Calculated properties

r2SCAN gives trigonal ErO2STm (P3m1, No. 156) a hole mass (in the ab plane) of 0.73 m_e and a hole mass (along c) of 6.1 m_e.
r²SCAN+rVV10 predicts that rhombohedral Cl6KLaLi2 (R3, No. 146) has a hole mass (in the ab plane) of 9.3 m_e and a hole mass (along c) of 3.3 m_e.
r2SCAN predicts that orthorhombic lead zinc vanadate hydroxide (PbZnVO4(OH)) (Pnma, No. 62) has a hole mass (along a) of 1.6 m_e, a hole mass (along b) of 2.7 m_e and a hole mass (along c) of 3.5 m_e.
r2SCAN predicts that Na4MgGe2S6 (C2) has a hole mass (at 4° from the normal to the bc plane) of 0.86 m_e, a hole mass (along b) of 2.6 m_e and a hole mass (at 4° from c) of 8.6 m_e.
r²SCAN+U predicts that Ni5O8 (Imm2) has a hole mass (along c) of 1.7 m_e, a hole mass (along b) of 2.1 m_e and a hole mass (along a) of 2.3 m_e.
r²SCAN+rVV10 predicts that monoclinic BaBr8Pb2Sn (P2/m, No. 10) has a hole mass (at 10° from [101]) of 0.60 m_e, a hole mass (along b) of 0.83 m_e and a hole mass (at 10° from [10−1]) of 2.4 m_e.
r2SCAN gives orthorhombic Cu3Er2RbS5 (Cmcm, No. 63) a hole mass (along a) of 0.73 m_e, a hole mass (along c) of 1.4 m_e and a hole mass (along b) of 2.9 m_e.
r2SCAN gives rhombohedral Ba3IrO6Sr (R-3c, No. 167) a hole mass (in the ab plane) of 3.5 m_e and a hole mass (along c) of 2.1 m_e.
r²SCAN+rVV10 gives orthorhombic HoNO4 (Pcca, No. 54) a hole mass (along a) of 1.6 m_e and a hole mass (along c) of 1.6 m_e.
r²SCAN+rVV10 gives SrAgBr6 (P-1) a hole mass (at 12° from [11−1]) of 1.2 m_e, a hole mass (at 22° from the normal to the bc plane) of 15 m_e and a hole mass (at 7° from [1−1−1]) of 21 m_e.
r²SCAN+rVV10 predicts that monoclinic Cl2Cu2HgI2 (P2, No. 3) has a hole mass (at 5° from the normal to the bc plane) of 1.6 m_e, a hole mass (along b) of 2.8 m_e and a hole mass (at 5° from c) of 5.0 m_e.
r2SCAN gives orthorhombic CuHfInSe3 (Cmcm, No. 63) a hole mass (along a) of 0.44 m_e, a hole mass (along c) of 0.66 m_e and a hole mass (along b) of 1.4 m_e.